{"compound": "Au₂SiS₃", "space_group": "No. 14", "method": "r2SCAN+rVV10", "formation energy per atom [eV per atom]": -0.32}
{"compound": "MgSc₂O₄", "space_group": "No. 227", "method": "r2SCAN", "formation energy per atom [eV per atom]": -3.56}
{"compound": "Sr₂₁B₆N₂₀", "space_group": "No. 6", "method": "r2SCAN", "formation energy per atom [eV per atom]": -1.02}
{"compound": "PbIn₁₆Se₇S₁₆", "space_group": "No. 1", "method": "HSEsol", "formation energy per atom [eV per atom]": -0.58}